Computed values

HISS run on CsRbSn2O3 in R-3m, ε_biax = -1.6% in the (10-10) plane (remark: without LO-TO splitting) finished: highest phonon wavenumber at q = 0 (without LO–TO splitting) = 738 cm^-1